Simulation summary

With DD-RSH-CAM, we obtain for interstitial Ta in anatase TiO2 (space group I41/amd) (remark: a lower state may be missing; an unsure finite-size correction; this method missed its lab check on levels) a 300 K emission peak width (FWHM) for capture of a VBM hole by the +4 charge state of 0.80 eV.
With HSE06, we obtain for Se on the O site in alpha-quartz SiO2 a PL FWHM (300 K, electron capture, initial charge +1) of 0.72 eV.
With DD-RSH-CAM, we obtain for interstitial Zn in alpha-AlF3 (space group R-3c) (remark: a lower state may be missing; this method missed its lab check on levels) a 300 K emission peak width (FWHM) for capture of a VBM hole by the +1 charge state of 0.95 eV.
With DD-RSH-CAM, we obtain for interstitial Ag in ZnInGaO4 (space group R3m) (remark: a lower state may be missing; this method missed its lab check on levels) a PL FWHM (300 K, electron capture, initial charge +2) of 0.69 eV.
Calculations on I on C's site in 3C-SiC (space group F-43m) with DD-RSH-CAM yield a 300 K emission peak width (FWHM) for capture of a VBM hole by the +2 charge state of 0.25 eV.
Calculations on interstitial C in c-BAs with DD-RSH-CAM (remark: a lower state may be missing; a charge may not be stable; this method missed its lab check on levels) yield a 300 K emission peak width (FWHM) for capture of a VBM hole by the -1 charge state of 0.29 eV.
Calculations on Fe on the Al site in MgAl2O4 spinel (space group Fd-3m) with HSE06 (remark: this method missed its lab check on levels) yield a 300 K emission peak width (FWHM) for capture of a VBM hole by the -1 charge state of 0.75 eV.
Calculations on B on the Ge site in α-quartz GeO2 (space group P3121) with DD-RSH-CAM (remark: this method missed its lab check on levels) yield a PL FWHM (300 K, electron capture, initial charge 0) of 0.97 eV.
Calculations on W on the B site in h-BN with HSE06 yield a 300 K emission peak width (FWHM) for capture of a VBM hole by the 0 charge state of 0.67 eV.
With HSE06, we obtain for Be on Si's site in β-Si3N4 (space group P63/m) a PL FWHM (300 K, electron capture, initial charge -1) of 0.70 eV.
With HSE06, we obtain for Ta on Hf's site in HfZrO4 (space group P21) (an ordered alloy) (remark: this method missed its lab check on levels) a 300 K emission peak width (FWHM) for capture of a VBM hole by the 0 charge state of 0.65 eV.
Calculations on C on the Te site in zinc-blende ZnTe with DD-RSH-CAM yield a PL FWHM (300 K, electron capture, initial charge -1) of 0.34 eV.
Calculations on Na on the In site in monoclinic ordered In0.125Al0.875N (space group Cm) (an ordered alloy) with DD-RSH-CAM yield a PL FWHM (300 K, electron capture, initial charge -1) of 0.60 eV.
With DD-RSH-CAM, we obtain for O on the P site in zinc-blende AlP (space group F-43m) (remark: this method missed its lab check on levels) a 300 K emission peak width (FWHM) for capture of a VBM hole by the 0 charge state of 0.41 eV.
Calculations on Ru on the Al site in cubic ordered In0.75Al0.25As (space group P-43m) (an ordered alloy) with HSE06 yield a 300 K emission peak width (FWHM) for capture of a VBM hole by the 0 charge state of 0.24 eV.
With HSE06, we obtain for Sc on the Nb site in B-Nb2O5 (space group C2/c) (remark: a charge may not be stable) a PL FWHM (300 K, electron capture, initial charge -1) of 0.79 eV.